Simulation summary

r2SCAN+rVV10 gives Ba2YScS5 (Cmc21) a calculated band gap of 2.2 eV.
r2SCAN meta-GGA gives AgAuV2S4 (P-3m1) a calculated band gap of 0.1 eV.
r2SCAN+rVV10 predicts that SnBiSe2I (P21/m) has a calculated band gap of 1.4 eV.
HSE06 hybrid DFT gives UFrSe2 (P63/mmc) a calculated band gap of 0.6 eV.
HSE06 hybrid DFT predicts that V5CdTl4O15Cl (P4) has a calculated band gap of 2.9 eV.
r2SCAN meta-GGA predicts that Al3Zr2 (P4/m) has a calculated band gap of 0.0 eV.
HSE06 hybrid DFT predicts that IrNiBa2O6 (Fm-3m) has a calculated band gap of 1.9 eV.
HSE06 hybrid DFT gives SbAs3 (Pmmn) a calculated band gap of 0.0 eV.
HSE06 hybrid DFT gives LaZnGeF (P4/nmm) a calculated band gap of 0.0 eV.
HSE06 hybrid DFT predicts that AcCeNa2Te4 (P2/m) has a calculated band gap of 2.1 eV.
HSE06 hybrid DFT predicts that TlAg2CoF8 (P2/m) has a calculated band gap of 2.3 eV.
HSE06 hybrid DFT gives Ir2O5 (C2/c) a calculated band gap of 0.0 eV.
r2SCAN meta-GGA gives Rh2PdSe4 (C2/m) a calculated band gap of 0.0 eV.
HSE06 hybrid DFT predicts that Pb2Rb2S3 (C2/c) has a calculated band gap of 2.3 eV.
r2SCAN+rVV10 predicts that GeN2Br2 (C2/m) has a calculated band gap of 2.6 eV.
HSE06 hybrid DFT gives LuKCs2Sb2 (Ibam) a calculated band gap of 1.9 eV.
HSE06 hybrid DFT gives cubic Rb2GeF6 a calculated band gap of 8.8 eV.
HSE06 hybrid DFT predicts that Zr2AgLi3S6 (C2/m) has a calculated band gap of 1.3 eV.
HSE06 hybrid DFT gives CoEuN3 (C2/m) a calculated band gap of 1.3 eV.
r2SCAN meta-GGA gives PdSrIO6 (C2) a calculated band gap of 1.0 eV.
HSE06 hybrid DFT gives NiAu2(CN)8·8H2O (P-1) a calculated band gap of 4.9 eV.
r2SCAN meta-GGA gives LiCm(CN2)2 (P21/m) a calculated band gap of 3.3 eV.
HSE06 hybrid DFT predicts that Bi2BaF8 (C2/m) has a calculated band gap of 5.7 eV.
r2SCAN+rVV10 predicts that K2USnTe4 (P2/m) has a calculated band gap of 0.5 eV.
HSE06 hybrid DFT gives Au2Pd2Mg (C2/m) a calculated band gap of 0.0 eV.
HSE06 hybrid DFT gives WSr3O6 (P21/c) a calculated band gap of 4.5 eV.
HSE06 hybrid DFT gives AlAuFe2 (P4mm) a calculated band gap of 0.0 eV.
r2SCAN meta-GGA gives Ti6Ga2N (I4/mmm) a calculated band gap of 0.0 eV.
HSE06 hybrid DFT predicts that TaHoBa2O6 (I4/m) (remark: 4f levels left out) has a calculated band gap of 5.1 eV.
r2SCAN+U gives VFeO4 (C2/m) a calculated band gap of 2.0 eV. In experiments on VFeO4 (P-1), the optical gap is 2.1 eV.
r2SCAN meta-GGA predicts that ThBa2P2N6 (R-3m) has a calculated band gap of 2.1 eV.
r2SCAN meta-GGA predicts that ZnRhNiZr (F-43m) has a calculated band gap of 0.0 eV.